First-principles data

r2SCAN run on IrZn3 in P63/mmc finished: Ir 5d projected DOS at the Fermi level (states/eV per Ir atom) = 0.53, Zn 3d projected DOS at the Fermi level (states/eV per Zn atom) = 0.012
r²SCAN+rVV10 run on rhombohedral Pb2SeI2 in R-3m finished: ΔH_f = -0.7 eV/atom